Simulation summary

Q: What does DD-PBE0 give for H at an interstitial site in a-InGaZnO4 (EF at CBM, ½H2 as reference state, 168-atom structure no. 2) (remark: a learned potential made the glass; not checked against measurements)?
A: The minimum formation energy among the sites for charge +1 is -0.51 eV, the energy of formation at the most favourable site (charge -1, only the hydride included at -1) is 0.28 eV and the formation energy of a hydroxyl with two nearby trapped electrons at the most stable site in charge state -1 is 0.13 eV.

Q: What does optB88-vdW on rev-vdW-DF2 geometries give for an ordered monolayer of the thiol C8H18S (R-SH → RS* + ½ H2, R = octyl) on pristine Ru(0001) (Γ = 4.54 molecules nm⁻², 2/cell) (remark: this kind of calculation missed its lab check; such changes were mostly too negative; noisy by about 0.05 eV)?
A: The work function shift relative to the uncoated surface is -1.59 eV.

Task: estimate the r2SCAN+rVV10 result for Ce-doped polar orthorhombic Hf0.5Zr0.5O2 (Pca2₁) with Ce on 12.5% of cation sites ((001) film, -2% biaxial strain, one Hf14Zr14Ce4O64 SQS).
Answer: unit-cell volume per cation site 33.61 Å^3, mean polar displacement of the anions from their fluorite sites 0.277 Å and σin-plane, mean (+ tensile, − compressive) -9.3 GPa

Q: What does HSE06 give for interstitial H in amorphous In-Ga-Zn oxide (In:Ga:Zn = 2:1:1) (mean over samples) (remark: a learned potential made the glass; not checked against measurements; the RPA puts such levels lower in energy; some of its traps are shallow in r2SCAN, and may ionise in a larger cell)?
A: The trap depth below EC of the (+1/-1) level, with the energetically preferred site taken for each charge is -0.68 eV.

Q: What does r2SCAN give for Si substituting for Ni at the coincidence interface of Si-terminated NiSi2(111) with Ta-terminated WC-type TaN(0001) (substituting on the most compressed Ni site, one antisite atom per 0.88 nm², matched at 7:12 surface cells, rotated by 10.9°, TaN strained by -1% and -1%) (remark: not checked against measurements; an idealized interface, with no sites tried inside the TaN; the antisite atom relaxes over 1 Å off that site)?
A: The segregation energy relative to a substitutional site in bulk NiSi2 (negative = favorable segregation) is -0.06 eV.

Task: estimate the transition-state theory on ωB97M-V//r2SCAN+rVV10 result for the reaction O-H* + Hf(NMe2)4 → O-Hf(NMe2)3* + HNMe2 (Hf(NMe2)4 = tetrakis(dimethylamido)hafnium) at a full inhibitor layer of trimethoxy(propyl)silane (bound by Si(nPr)(OMe)3 + H* → SiC5H13O2* + CH4O; 2.8 per nm²), less one molecule per cell, on amorphous SiO2 surface bearing 4.1 OH groups per nm² (1.45 nm² periodic slab, gas held at 10 Pa) (remark: not checked against measurements; one patch of a glass that a learned potential made; the slab has a lower form; with estimated vibrations).
Answer: Arrhenius activation energy for reaction from the adsorbed state (250 °C) 0.09 eV, log10 k_fwd (k_fwd in s⁻¹, adsorbed reactant) at 250 °C 10.1, log10 kr (reverse reaction, kr in s⁻¹) at 250 °C 0.2, Arrhenius activation energy for desorption of the gaseous product at 250 °C 0.79 eV, common logarithm of k_des in s⁻¹ for the volatile product at 250 °C 8.2 and log10 of the reaction probability at 250 °C -0.8

Q: What does optB88-vdW//rev-vdW-DF2 give for the reaction AlH3(N(CH3)3)* → AlH3* + N(CH3)3* on Al/Ni-terminated NiAl(110) precovered with 1.8 (Cp) per nm² (1.64 nm² surface supercell) (remark: the same calculation in rev-vdW-DF2 missed its lab check on clean surfaces' barriers; only an estimate, as no saddle converged; the clean surface's cell may differ in width; the clean surface's value is doubtful)?
A: The transition-state destabilization relative to the clean surface, both energies referenced to the gas (positive = less stable) is -0.05 eV.

Task: estimate the scalar-relativistic r2SCAN result for an isolated Sn⁰–Cs⁰ atom pair (lowest-energy state found, with respect to the isolated atoms) (remark: not checked against measurements).
Answer: pair potential V(r) at r = 2.4 Å 1.539 eV, pair potential V(r) at r = 2.6 Å 0.219 eV, pair potential V(r) at r = 2.8 Å -0.779 eV and pair potential V(r) at r = 3 Å -1.337 eV